* H-terminated Si(001)-(2×1) except at the reaction site, reaction SnCl4(g) → SnCl3* + Cl* (dissociative adsorption; SnCl3 goes to the Ge atom and Cl to the Si atom) at the two atoms of one dimer (bare Si and bare Ge), 2.36 nm² cell: RPBE//r²SCAN+rVV10 (remark: not checked against measurements) reaction energy ΔE, separated reactants → product -1.98 eV
* diamond cubic Si, Hᵢ-Ag_Si complex, charge +1, spin 1/2, about C1 symmetry, nucleus: Si with 4 Si at 2.35 to 2.36 Å, 3.75 Å from the atom with the most spin: DD-PBE0 on HSE06 geometries net unpaired spin inside the atomic Voronoi polyhedron 0.035 electrons
* EtOH adsorbed on bare InP(110), coverage 0.68 per nm², intact: r²SCAN+rVV10 net Bader charge of the adsorbate 0.01 e, adsorbate-induced shift of the vacuum level -0.49 eV
* reaction Ru(C6H6)(chd)* → Ru(cyclo[CCHCHCHCHCH])(chd)* + H* on Ru(0001) precovered with 1.3 chd per nm², 1.59 nm² cell, chd: 1,3-cyclohexadiene: harmonic transition-state theory on r²SCAN+rVV10//rev-vdW-DF2 (remark: the same calculation in rev-vdW-DF2 missed its lab check on clean surfaces' barriers; the search may have missed a lower arrangement of the layer; may be too fast, as any rise to the separated fragments isn't counted) log₁₀ of the forward rate constant k_f (s⁻¹) at 200 °C 7.0, log₁₀ of the forward rate constant k_f (s⁻¹) at 300 °C 8.1, log₁₀ of the forward rate constant k_f (s⁻¹) at 400 °C 8.9
* amorphous In-Ga oxide (In:Ga = 1:2), Ga atom (with a share of the trapped electrons; neighbours O at 1.86, 1.96, 2.01 and 2.14 Å; nearest metal In at 2.91 Å; 1.93 Å from the defect) at an O vacancy (charge 0; the missing O was bonded to 1 In and 3 Ga; nearest metals In at 1.8 Å, Ga at 1.9 Å, Ga at 2.3 Å, Ga at 2.3 Å and Ga at 3.2 Å): r²SCAN (remark: a learned potential made the glass) defect-induced increase in the s-electron population of the atom's sphere 0.05
* α-cristobalite SiO2(101) with 4.9 single silanols per nm², C atom (in a molecule with no bond to the surface; bonded to 2 H, N and C; one of 2 alike) of intact adsorbed SiMe3(NEt2), coverage 0.61 per nm²: r²SCAN on r²SCAN+rVV10 geometries Bader charge on C in the ground state 0.36 e, atoms-in-molecules (AIM) charge on C with the core vacancy present and its charge counted -0.76 e, core-hole-induced increase in the adsorbate's Bader electron count (overestimates CT) 0.06, CLS_max − CLS_min for C 1s over like atoms (initial state) 0.09 eV
* Ru at the Σ13 (510)[001] symmetric tilt grain boundary in fcc Cu, one solute atom per 0.98 nm²: r²SCAN (remark: not checked against measurements) energy change on moving the solute from a substitutional site in bulk Cu to the free-surface site where cleavage leaves it 0.55 eV
* gas-phase reaction Ta(OEt)5 + SiH4 → TaH(OEt)4 + SiH3(OEt): PBE0-D3(BJ) (remark: not checked against measurements) ΔH(298 K) of reaction 48.1 kJ/mol, reaction entropy ΔS_r (298 K, 1 bar) 39 J/(mol K)
* CH2 adsorbed on Al-terminated θ-CuAl2(001) precovered with 4.1 CH3 per nm², 1.46 nm² cell: r²SCAN+rVV10//rev-vdW-DF2 (remark: the same calculation in rev-vdW-DF2 missed its lab check on clean surfaces; the surface itself rearranges) formation energy (reference species: CH₄(g), H₂(g)) 0.08 eV, shift in adsorption energy vs. the clean surface (positive if weaker) -0.08 eV
* bare (110) face of tungsten, tetrakis(dimethylamido)hafnium adsorbed on a full inhibitor layer of butylamine (bound by BuNH2 → C4H10N* + ½ H2; 6.1 per nm²), 1.48 nm² cell: optB88-vdW//r²SCAN+rVV10 (remark: not checked against measurements) molecular adsorption energy (negative if bound) -0.78 eV
* rutile SnO₂, V_O-Ga_Sn complex, charge +1, atom: O with 1 Ga at 1.98 Å and 2 Sn at 2.06 to 2.07 Å, 2.0 Å from the defect: HSE06 ΔSCF on r²SCAN geometries (remark: such values missed their lab check) O 1s core-electron binding energy shift (ΔCEBE) relative to the pristine lattice 0.03 eV
* SiF₄ adsorbed on the amorphous InGaZnO₄ surface carrying 6.9 OH per square nanometre, coverage 0.86 per nm², intact: r²SCAN+rVV10 (remark: one small patch, and a learned potential made the glass; the surface is metastable, as it has a lower form; a bond of the surface opens) net Bader charge of the adsorbate -0.06 e, adsorbate-induced shift of the vacuum level 0.63 eV
* layered hexagonal (held flat) Ga0.75Sc0.25N with In on 16.7% of the cation sites, stress-free, one quasi-random Ga28Sc12In8N48 cell: r²SCAN (remark: not checked against measurements) cell parameter a 3.485 Å, lattice constant c 4.663 Å
* HfSi2 [Cmcm], interstitial Si, in an open site, not as a dumbbell, lowest such form found: RPBE + dilute-defect thermodynamics (remark: not checked against measurements) apparent defect formation energy at 300 °C, stoichiometric composition 3.30 eV, apparent defect formation energy at 300 °C, 0.2 at.% excess Hf 3.87 eV, apparent defect formation energy at 300 °C, 0.2 at.% excess Si 3.01 eV
* Si at the coincidence interface of Cu(111) with N-terminated WC-type TaN(0001), one solute atom per 0.66 nm², matched at 4:3 surface cells, rotated by 30°, TaN strained by -0.6% and -0.6%: RPBE (remark: the same calculation in r2SCAN missed its lab check; an idealized interface, with no sites tried inside the TaN; the fracture surfaces are metastable) Rice-Wang change in work of separation per solute atom, solute on the Cu fracture surface (negative if embrittling) 0.18 eV
* asymmetric 56° GB with boundary planes (1̄ 1 1̄0) and (1 0 1) in WSi₂ with the C11b structure: r²SCAN (remark: not checked against measurements; a lower structure may exist) excess energy of the grain boundary per unit area 2.48 J/m^2
* wurtzite GaN [P63mc], Fe on Ga's site next to a vacancy of N, charge +1, spin 5/2, about Cs symmetry, nucleus: Ga with 4 N at 1.94 to 1.95 Å, 3.2 Å from the atom with the most spin: PBEsol on HSE06 geometries (remark: the isotropic part lacks core polarization) ⁶⁹Ga isotropic hyperfine coupling 16.5 MHz, ⁶⁹Ga anisotropic hyperfine parameter b (A∥ = a + 2b) 1.63 MHz
* O(2×1)/Mo(110) with threefold-hollow adsorption at θ_O = 0.5, surface Mo atom (bonded to 2 O and 10 Mo, and to O of the adsorbate; 1.1 Å below the adsorbate-free surface's top heavy atom) beside intact adsorbed butanal, coverage 0.89 per nm²: r²SCAN on r²SCAN+rVV10 geometries Bader charge on Mo in the ground state 0.82 e, atoms-in-molecules (AIM) charge on Mo with the core vacancy present and its charge counted 0.36 e
* TiF4 adsorbed on fluorinated monoclinic HfO2(-111), with 18.3 F per nm², coverage 0.76 per nm², intact: rev-vdW-DF2//r²SCAN+rVV10 (remark: not checked against measurements; the surface is metastable, as it has a lower form; a bond of the surface opens) E_ad (negative values indicate attraction to the surface) -0.64 eV
* Si₃Ge (P-4m2) doped with boron to 1.9×10²⁰ cm⁻³ (1.56% of the germanium sites), ordered alloy, periodic array of neutral dopants, at the undoped r2SCAN lattice, no spin-orbit coupling: TASK on r²SCAN geometries (remark: not checked against measurements) number of delocalised holes introduced per dopant 1
* amorphous Ta2O5 with 4.7 OH per nm², tetrakis(dimethylamido)hafnium adsorbed on a full inhibitor layer of aniline (bound by aniline + OH* → C6H6N* + H2O; 3.9 per nm²), less one molecule per cell,, 1.27 nm² cell: r²SCAN+rVV10 (remark: not checked against measurements; one patch of a glass that a learned potential made; the slab has a lower form) molecular adsorption energy (negative if bound) -0.79 eV
* gaseous GaMe(OSiMe3), name: methyl(trimethylsiloxo)gallium: binary-encounter-Bethe (BEB) theory on Hartree-Fock orbitals with an ωB97M-V threshold (remark: not checked against measurements) k_iz (Maxwellian, T_e = 2 eV) 5.4e-16 m³/s, k_iz (Maxwellian, T_e = 3 eV) 3.8e-15 m³/s, k_iz (Maxwellian, T_e = 5 eV) 2.4e-14 m³/s, k_iz (Maxwellian, T_e = 10 eV) 1.3e-13 m³/s
* a free-standing (111) film of 5 cation layers cut from polar orthorhombic (Pca21) ZrO2, polar axis c, with 4 H2O taken up on each face and 1 × (H⁺ taken off on the positive face and H⁺ added on the negative face) per 46 Å² cell: r²SCAN on r²SCAN+rVV10 geometries (remark: not checked against measurements; some molecules are loosely bound and turn easily; sensitive to the arrangement of H) vacuum level of the positively polarized surface relative to the negatively polarized surface 0.83 eV
* single Ir atom on free-standing ML 1H-WS₂ with one empty S column: r²SCAN+rVV10 (remark: not checked against measurements; leaving the opening costs more) ΔE‡ for passage through the sheet, relative to the landing site 2.24 eV